## interface between Ir2Si and Si(001), with Ge segregated at the interface
DFT-r2SCAN results
interface energy: 0.09 J/m²